{"formula": "[Ce(C4H5NO4)(H2O)6]+ in water", "case": "tricapped trigonal prismatic, doublet, ligand bound by 1 amine N and 2 carboxyl O; ligand, in any protonation state: iminodiacetate", "xc": "ωB97M-V/SMD//B3LYP-D4 with no outer waters", "remark": "a structure keeps a stray imaginary mode", "Wiberg bond order of the Ce–O(carboxyl) bond": 0.44, "ligand amine N–Ce Wiberg bond order": 0.29, "smallest WBI between Ce and a coordinated water molecule": 0.26, "WBI_max(Ce–OH₂)": 0.28}